First-principles data

We ran DFT-HSE06 on CuNpRbS3 (Cmcm) and found that its magnetic moment is 0.50 μB per atom.

When a (100)-oriented Sn2PdLa surface (Cmcm) (film thickness 9.0 Å) is calculated with DFT-HSE06, the work function is 3.69 eV.

When GaAl3C3 (Pm) is calculated with DFT-HSE06, the theoretical band gap is 2.02 eV.

We ran DFT-HSE06 on a (001)-oriented BiCaLi surface (Pnma) (film thickness 12.6 Å) and found that its theoretical band gap is 0.95 eV.

We ran MACE-MPA-0 (machine-learned potential) on Al8Cu3Ag2 (Cmmm) and found that its bulk modulus is 87 GPa.

When Ti4La2SrBaO12 (I4/mmm) is calculated with DFT-PBEsol, the volume is 12.1 Å³ per atom.

When the (100) surface of Ca2Pd3Sb2 (C2/m) (9.9 Å film) is calculated with DFT-HSE06 (remark: doubtful: it includes the strain energy of another functional's geometry), the surface energy is 0.74 J/m².

We ran HISS+SOC on CuFrO (Cmcm) and found that its theoretical smallest direct gap is 2.509 eV and its hole mass (harmonic mean over directions) is 0.918 m_e.

We ran SevenNet-l3i5 (machine-learned potential) on neutral Ti on the Al site in AlZnTi2 (P4/mmm) (32-atom supercell, referenced to the pure elements) and found that its formation energy is 1.11 eV.

We ran HSE03 on the (11-20) surface of BaAu3Si (R3m) (16.9 Å film) (remark: doubtful: it includes the strain energy of another functional's geometry) and found that its surface energy is 0.75 J/m².

We ran DFT-HSE06 on Cd on the Ta site (site 1 of 2) in 6R-TaSe2 (1/8 substitution) (remark: doubtful: it includes the strain energy of another functional's geometry) and found that its substitution energy is 2.60 eV.

We ran DFT-r2SCAN on Cd5S3SeTe (Imm2) and found that its volume is 27.9 Å³ per atom.